| formula | space group | case | method | result |
|---|---|---|---|---|
| cerium molybdenum carbide (Ce$_{2}$Mo$_{2}$C$_{3}$) | C2/m, #12 | (31-1) slab, top layer Mo, then Ce$_{2}$C$_{3}$ | r2SCAN meta-GGA | directionally averaged tensile surface stress 1.5 N/m |
| O1-nickel dioxide | P-3m1, #164 | point defect $\mathrm{Ni_{i}}$ | r2SCAN+rVV10 with HSE06 band edges | N$_{unpaired}$ (q = +2) 2 |